Simulation summary

Compound & Space group & System & Functional & Remark & Result \\
\hline
Nb$_{4}$Mo & I4/m & +1% isotropic strain within the (001) plane & OFR2 & - & volume 17.3 Å³/atom \\
LaBiSc2O6 & No. 44 & - & SevenNet-0+D3(BJ) (machine-learned potential) & without LO-TO splitting & highest phonon wavenumber at q = 0 (without LO–TO splitting) 656 cm^-1 \\
bismuth oxysulfide & Pnnm & ε_[001] = +1%, uniaxial & optB88-vdW & - & strain energy 0.661 meV atom⁻¹; uniaxial stress (+ tensile, − compressive) 1.218 GPa \\
Nb$_{4}$Rh$_{4}$Bi$_{3}$Sb & P$\bar{4}$3m & - & r²SCAN & - & volume 20.7 Å³/atom \\
Zr2TaN3 & Immm & on the lattice of Zr2VN3 & PBEsol & - & minimum optical phonon frequency ω$_{min}$ at the Γ point (imaginary modes negative) 113.4 cm^-1 \\
Zn3S2Te & I-4m2 & - & TASK & - & calculated E$_{g}$^dir 2.593 eV \\
V$_{10}$AgAu & C2/m & - & MACE-MPA-0 (machine-learned potential) & without LO-TO splitting & highest phonon wavenumber at q = 0 (without LO–TO splitting) 247 cm^-1 \\
Ti$_{5}$Ni$_{3}$ & P4/mmm & - & MACE-MPA-0 (machine-learned potential) & - & volume 14.5 Å³/atom \\
LuRu3B & Pm-3m & - & HISS+SOC & - & calculated band-gap energy 0.00 eV \\
Ag$_{3}$O$_{2}$ & R$\bar{3}$m & - & AM05 & - & electronic DOS in a window of about ±0.4 eV centered on the Fermi energy 0.556 states/eV per atom; largest normal-mode wavenumber at the simulation cell's Brillouin-zone center 528.7 cm^-1 \\
Sc$_{2}$PbSnO$_{6}$ & R3 & - & SG4 & - & minimum optical phonon frequency ω$_{min}$ at the Γ point (imaginary modes negative) 79.65 cm^-1; relative permittivity ε$_{r}$ (electronic contribution, averaged over directions) 5.476; mean long-wavelength refractive index 2.340; birefringence Δn (n$_{e}$ − n$_{o}$) -0.058 \\
ordered K$_{0.5}$Rb$_{0.5}$AlS$_{2}$ & Pm & - & LDA & - & heat of formation -1.39 eV per atom \\